Computed values

Task: estimate the HSE06 result for a Si dangling bond (backed by three N) with As in place of the Si near the interface of SiO2 on Si3N4 (2.0 Å into the amorphous Si3N4 from interface 1) (remark: one site in one model; not checked against measurements).
Answer: passivation reaction energy (negative if exothermic) exchanging atoms with grey As and Si (Fermi level at mid-gap of amorphous Si3N4) 0.76 eV